CdZnAl4O8 in F-43m
functional: mBJ
conduction-band effective mass: 0.40 m₀